First-principles data

tetragonal IrAl₈ (I4/mmm) (at 10 gigapascals) was studied in LAK, where its electronic DOS in a window of about ±0.2 eV centered on the Fermi energy equals 0.383 states/eV per atom.
tetragonal HfPd₂Cu (P4/mmm) was studied in r2SCAN, where its electronic DOS in a window of about ±0.2 eV centered on the Fermi energy equals 0.796 states/eV per atom and its mean Fermi speed equals 2.909 10⁵ m/s.
Si7C (Pm) was studied in rSCAN, where its electronic DOS in a window of about ±0.2 eV centered on the Fermi energy equals 0.051 states/eV per atom.
Within HSE06, orthorhombic Ir₃Co₂ (Cmmm) is found to have an electronic DOS in a window of about ±0.2 eV centered on the Fermi energy of 0.544 states/eV per atom, a spin polarization P close to the Fermi level of -5.67 % and a max. atomic spin moment m_s of 2.353 μB.
tetragonal La₂TiZnAs₂O₂ (P4̄m2) (using the La₂TiZnSb₂O₂ cell parameters) was studied in PBEsol, where its electronic DOS in a window of about ±0.2 eV centered on the Fermi energy equals 0.626 states/eV per atom.
cubic HfWMn₄ (F4̄3m) was studied in PBEsol, where its electronic DOS in a window of about ±0.2 eV centered on the Fermi energy equals 1.604 states/eV per atom.
Within r2SCAN, orthorhombic CaMg₃La₂Ir₄ (C222) is found to have an electronic DOS in a window of about ±0.2 eV centered on the Fermi energy of 0.413 states/eV per atom.
Within r2SCAN+rVV10, BaNiPdP4 (I-4m2) (-0.5% uniaxial strain along [100]) is found to have an electronic DOS in a window of about ±0.2 eV centered on the Fermi energy of 0.348 states/eV per atom, an energy relative to the unstrained structure of -0.098 meV per atom and a uniaxial stress σ (positive in tension) of 0.125 GPa.